First-principles data

The reaction NH3(g) → NH2* + H* (dissociative adsorption) at the two atoms of one dimer (bare As and bare As) on bare (001) face of GaAs with the β-type centered (4×4) reconstruction (site: central dimer of a block, cell area: 1.28 nm²) was studied in r²SCAN+rVV10, where its R(N-As) in the transition-state geometry, new bond equals 2.00 Å, its R(H-As) in the transition-state geometry, new bond equals 1.62 Å, its TS bond length of the N–H bond that is cleaved equals 1.70 Å and its lower bound on the imaginary mode frequency at the first-order saddle point equals 942 1/cm. An O atom (neighbours Ga at 1.79 Å (which has 4 O), Ga at 1.86 Å (5 O), Ga at 1.95 Å (5 O)) in Ga2O3 in the amorphous state (quenched structure 8, no defects, broadening of 1 eV, energy axis shifted so the ZnO peak matches experiment) was studied in LAK with a full core hole on r²SCAN geometries (remark: not checked against measurements; a learned potential made the glass), where its absolute height of the 1st of 3 peaks in the oxygen K-edge absorption spectrum equals 0.93 Mb, its O K-edge absorption cross section at the 2nd of 3 peaks equals 1.14 Mb and its O K-edge XAS peak height (absolute cross section, 3rd of 3 peaks) equals 0.59 Mb. Within r²SCAN+rVV10, the etch step (*C)2(*CH)CH + H2O(g) → (*C)2(*CH)C(OH) + H2(g) (H2O replacing H) on diamond(100)-(2×1):H, one H per dimer carbon atom (A_cell = 1.01 nm²) is found to have a ZPE correction to the activation energy from the adsorbed state of -0.29 eV, a ZPE correction to the transition-state energy relative to the separated reactants of -0.27 eV, a zero-point energy correction to the adsorption energy prior to reaction of 0.01 eV and a zero-point contribution to ΔE_rxn from separated reactants to separated products of -0.22 eV. Within transition-state theory with Eckart tunneling on ωB97M-V//ωB97X-D3(BJ), the gas-phase ligand exchange PtH(CH3)2Cp + AlH3 → PtH2(CH3)Cp + AlH2(CH3) (remark: not checked against measurements) is found to have a log10 k at 100 °C (high-pressure limit, k in cm³ molecule⁻¹ s⁻¹) of -19.3, a log10 k at 200 °C (high-pressure limit, k in cm³ molecule⁻¹ s⁻¹) of -18.2, a log10 k at 300 °C (high-pressure limit, k in cm³ molecule⁻¹ s⁻¹) of -17.5 and a log10 k at 400 °C (high-pressure limit, k in cm³ molecule⁻¹ s⁻¹) of -16.9. The reaction O-B(OEt)2* + H2O → O-B(OH)(OEt)* + EtOH (co-reactant's ligand exchange; following O-H* + B(OEt)3 → O-B(OEt)2* + EtOH; the grafted B is bonded to one O of the surface) on SiO2(101) (α-cristobalite, 4.9 single silanols/nm²) (A_cell = 1.63 nm²) was studied in r²SCAN+rVV10, where its saddle-point distance R(B···O) of the bond formed in the reaction equals 1.55 Å, its H-O distance at the transition state (a bond that the reaction forms, shorter of two) equals 1.13 Å, its H-O distance at the transition state (a bond that the reaction forms, longer of two) equals 1.30 Å, its interatomic O-H distance at the TS for the shorter of two bonds that break equals 1.13 Å, its transition-state O-H bond length, longer of the two bonds broken equals 1.32 Å and its TS bond length of the scissile B-O bond equals 1.59 Å. Within HSE06-D3(BJ)//r²SCAN+rVV10 with a ωB97M-V cluster correction, the etch step (*N)2(*NH)SiF + CF4(g) → (*N)2SiF2 + *NH(CF3) (CF4 breaking the Si-N back bond (to *NH)) on β-Si3N4(0001) with 6.0 F and 6.0 NH per nm² (1.50 nm² cell) (remark: not checked against measurements) is found to have a ΔE_ads prior to reaction (< 0 when bound) of -0.18 eV and a relative energy of the product (separated reactants = 0) of 2.81 eV. Within rev-vdW-DF2, an ordered monolayer of the phosphonic acid C6H7O3P (R-PO(OH)2 → RPO3H* + H*, R = phenyl, H* on a surface anion) on bare monoclinic ZrO2(001) (2.48 molecules per nm², 2 per cell) (remark: protons moved, so the layer isn't quite the equation's product; includes a rearrangement of the surface) is found to have an avg. no. of bonds to substrate of 4 per molecule and an average O–Zr bond length (molecule–surface) of 2.27 Å. Within r²SCAN, Al-site Mg at the [1-10] symmetric tilt Σ3 (111) grain boundary in CsCl-type NiAl (replacing Al at the most compressed boundary site, coverage of one solute atom per 0.57 nm²) (remark: not checked against measurements) is found to have an E_seg relative to a substitutional site in bulk NiAl (negative if bound) of 0.12 eV. The gold-antimony pair (AuSi–SbSi) in Si (silicon) (lowest formation energy configuration for each q) was studied in DD-r²SCAN (remark: the spin is unsure), where its relaxation volume in charge state 0 equals 14.2 Å³, its (dE_f/dε_∥)_min over orientations, (001) biaxial strain, tension positive, q = 0 equals -234 meV/%, its upper bound over defect orientations of the formation energy change per unit tensile biaxial strain in the (001) plane, defect charge 0 equals -49 meV/%, its minimum ∂E_form/∂ε over orientations, uniaxial tension along [110] with lateral relaxation, charge state 0 equals -129 meV/% and its rate of change of the formation energy with uniaxial-stress tensile strain along [110], q = 0, highest value over orientations equals 18 meV/%. Within RPBE//rev-vdW-DF2, the reaction N2H4* → NH2NH* + H* on Ir(211) precovered with 1.6 hfac per nm² (1.82 nm² cell, hfac: hexafluoroacetylacetonate) (remark: not checked against measurements) is found to have a ΔE of reaction with adsorbates at infinite separation of -0.04 eV. Within TASK, interstitial O near the a-HfO2/a-InGaZn4O7 interface (in a-InGaZn4O7, 5.1 Å from interface 2, bonded to 2 Ga + 2 Zn for q = 0 and 2 Ga + 2 Zn for q = -2) (remark: one site in one model; a metastable level in HSE06; the glass itself may hold the carrier; the defect moves or rebonds away from this site; the same calculation in HSE06 missed its lab check) is found to have a trap energy ET − EV for the 0/-1 transition, with respect to the a-InGaZn4O7 valence band of 0.84 eV and a trap energy ET − EV for the -1/-2 transition, with respect to the a-InGaZn4O7 valence band of 0.48 eV. a free-standing (011) slab of polar orthorhombic (Pca21) Hf0.5Zr0.5O2 with 4 cation layers (c-axis polarization, plane-by-plane Hf/Zr alternation, 1 extra F⁻ on the + surface and as many F in place of O on the − surface per 37 Å² cell) was studied in one-shot HSE06 on r²SCAN+rVV10 orbitals and geometries (remark: not checked against measurements; the bare film is only metastable), where its reaction energy ΔEr of the bare film with HF, releasing H2O, per pair of charges placed on the faces (negative if exothermic) equals -4.105 eV and its ΔIP vs. bare film (bulk VBM reference, mean of both surfaces) equals 1.10 eV. Within ωB97M-V/C-PCM//B3LYP-D4, Si–N bond cleavage by aqueous H2F3⁻ in the silicon nitride cluster model Si(NH2)2(OH)-N(SiH3)2 (3 additional explicit water molecules, 1 M etchant, associative mechanism) (remark: this method missed its lab check) is found to have a Gibbs energy change ΔG for forming the prereaction complex from the separated reactants at 25 °C of 12.5 kJ/mol, a free energy of TS1 (Si–F formation with H transfer) relative to the isolated reactants at 25 °C of 45.9 kJ/mol, a relative free energy ΔG of the adduct IM1 at 25 °C (separated reactants taken as zero) of -16.4 kJ/mol, a Gibbs free energy of TS2 (2 H transfers) relative to the separated reactants at 25 °C of 15.5 kJ/mol, a second-intermediate free energy referenced to the free reactants (adduct, 25 °C) of -13.3 kJ/mol and a ΔG(separated reactants → adduct IM3) at 25 °C of -70.8 kJ/mol. Within r²SCAN + one-dimensional multiphonon theory with HSE06 coupling, the yttrium-hydrogen pair (Y(Hf)–H(i)) in monoclinic hafnium oxide (space group P21/c, monoclinic) (spin-polarized, total moment 1 μB at charge state -1 and 0 μB at charge state -2, not the lowest-energy structure but a metastable one at charge state -2) (remark: one charge is never the lowest (negative U); the pair isn't bound at some charges; one charge would lose its carrier to a band; such values missed their lab check badly, and real capture can be far faster) is found to have a direct multiphonon electron capture cross-section at 300 K, charge state -1 of 4e-22 cm². the reaction AlH3(N(CH3)3)* → AlH3* + N(CH3)3* on Al/Sc-terminated Al3Sc(111) precovered with 2.5 Me-amd per nm² (2.03 nm² cell, Me-amd: N,N'-dimethylacetamidinate) was studied in harmonic transition-state theory on optB88-vdW//rev-vdW-DF2 (remark: the same calculation in rev-vdW-DF2 missed its lab check on clean surfaces' barriers; the layer rearranges into a higher form than its reference, and a lower one may exist; only an estimate, as no saddle converged; may be too fast, as any rise to the separated fragments isn't counted), where its base-10 logarithm of the reaction probability per incident gas molecule at 300 °C, if not blocked by the layer equals 0.0. Within r²SCAN, near-interface V_Al, Si3N4 on the polar faces of Al0.25Ga0.75N (1.4 Å into the Al0.25Ga0.75N from interface 2, the N face, (000-1), of Al0.25Ga0.75N against Si3N4, at a site bonded to 4 N, Fermi level at the VBM of Al0.25Ga0.75N, against fcc Al) (remark: one site in one model; includes a wider rearrangement of the stack; not converged with the cell's size; not checked against measurements) is found to have a formation energy of the defect with charge q = -2 of 11.02 eV and a formation energy of the defect with charge q = -3 of 12.89 eV.